DFT results

ordered Zn₀.₅Hg₀.₅Se₀.₅Te₀.₅ [No. 8] was studied in GGA-PBEsol, where its arithmetic mean of the Voigt and Reuss shear moduli equals 17.24 GPa, its isotropic Young's modulus in the Voigt–Reuss–Hill (VRH) scheme equals 46.31 GPa, its highest Γ-point phonon frequency of the simulation cell equals 212.2 1/cm, its isotropic Poisson ratio (VRH) equals 0.343, its aggregate compressional wave velocity V_P equals 3.224 km/s and its polycrystalline shear wave velocity equals 1.576 km/s.
Al₃In₄P₆As [No. 160] was studied in PET-OMAD-S (machine-learned potential), where its arithmetic mean of the Voigt and Reuss shear moduli equals 33.57 GPa, its isotropic Young's modulus in the Voigt–Reuss–Hill (VRH) scheme equals 86.84 GPa, its stiffness matrix element C11 equals 121.5 GPa, its stiffness matrix element C12 equals 47.55 GPa, its stiffness matrix element C13 equals 39.74 GPa and its stiffness matrix element C33 equals 133.7 GPa.
Within PET-OMAD-S (machine-learned potential), alpha-alane (aluminium hydride) is found to have an arithmetic mean of the Voigt and Reuss shear moduli of 21.44 GPa, an isotropic Young's modulus in the Voigt–Reuss–Hill (VRH) scheme of 53.16 GPa, a stiffness matrix element C11 of 72.99 GPa, a stiffness matrix element C12 of -9.42 GPa, a stiffness matrix element C13 of 29.47 GPa and a stiffness matrix element C33 of 82.73 GPa.
Al₂GeO₅ [No. 63] was studied in MACE-MPA-0 (machine-learned potential), where its arithmetic mean of the Voigt and Reuss shear moduli equals 96.17 GPa, its isotropic Young's modulus in the Voigt–Reuss–Hill (VRH) scheme equals 246.0 GPa, its isotropic Poisson ratio (VRH) equals 0.279, its aggregate compressional wave velocity V_P equals 8.630 km/s, its polycrystalline shear wave velocity equals 4.777 km/s and its θ_D from the mean sound velocity equals 731.2 K.
Within r²SCAN, half-Heusler SnPdTi is found to have an arithmetic mean of the Voigt and Reuss shear moduli of 53.20 GPa, an isotropic Young's modulus in the Voigt–Reuss–Hill (VRH) scheme of 140.6 GPa, a stiffness matrix element C11 of 185.7 GPa, a stiffness matrix element C12 of 104.3 GPa and a stiffness matrix element C44 of 63.66 GPa.
Ge3Te [P4/mmm] was studied in MACE-MPA-0 (machine-learned potential), where its arithmetic mean of the Voigt and Reuss shear moduli equals 28.91 GPa, its isotropic Young's modulus in the Voigt–Reuss–Hill (VRH) scheme equals 73.69 GPa, its stiffness matrix element C11 equals 92.65 GPa, its stiffness matrix element C12 equals 65.59 GPa, its stiffness matrix element C13 equals 3.38 GPa and its stiffness matrix element C33 equals 160.4 GPa.
Within SevenNet-0 (machine-learned potential), Ru2PdSi2 [P4/mbm] is found to have an arithmetic mean of the Voigt and Reuss shear moduli of 40.97 GPa, an isotropic Young's modulus in the Voigt–Reuss–Hill (VRH) scheme of 115.0 GPa, a stiffness matrix element C11 of 233.0 GPa, a stiffness matrix element C12 of 178.8 GPa, a stiffness matrix element C13 of 173.2 GPa and a stiffness matrix element C33 of 289.2 GPa.
Pb3MgSe4 [R-3m] was studied in PET-MAD-S 1.6 (machine-learned potential), where its arithmetic mean of the Voigt and Reuss shear moduli equals 24.26 GPa, its isotropic Young's modulus in the Voigt–Reuss–Hill (VRH) scheme equals 62.89 GPa, its stiffness matrix element C11 equals 77.06 GPa, its stiffness matrix element C12 equals 34.22 GPa, its stiffness matrix element C13 equals 40.18 GPa and its stiffness matrix element C33 equals 80.55 GPa.